Calculated properties

| formula | space group | functional | result | measured |
|---|---|---|---|---|
| SnO2 (tin dioxide) | P1, no. 1 | DFT-PBEsol | average high-frequency dielectric constant 2.588; n_∞ (orientational average) 1.609 | SnO2 (rutile, P42/mnm): electronic permittivity = 4 (directional average); SnO2 (tetragonal, P42/mnm): refractive index = 1.997 (293 K) |
| CoIn4 | Pm-3m, no. 221 | PBEsol+DMFT | maximum dynamically screened moment of a d shell in the paramagnetic state 0.158 μ_B; max. d-shell μ_inst 1.348 μ_B; quasiparticle mass renormalisation 1.212 | - |
| TiVSi2 | Pmn21, no. 31 | DFT-r2SCAN | density ρ 4.654 g cm⁻³; average distance from each atom to its closest neighbor 2.437 Å; lattice constant a 3.621 Å; length of lattice vector b 6.259 Å; unit-cell edge length c 4.880 Å; V-site bond length averaged over the 7 nearest neighbours 2.519 Å | - |
| Cs2MgI2Cl2 | I4/mmm | r²SCAN+D3(BJ)-ATM | static k value 9.6 | - |